Simulation summary

compound; space group; case; method; remark; net spin magnetic moment per cell [Bohr magnetons]; maximum local spin moment [Bohr magnetons]
orthorhombic CaAs2; Pnma, orthorhombic; substitutional Ge on the As site (7-fold site), 1 of 16 replaced; DFT-LDA; doubtful; 0.243; 0.026
monoclinic K2TlInO4; P2/m, monoclinic; neutral missing Tl atom, 32-atom supercell; r2SCAN meta-GGA; -; 3; 0.467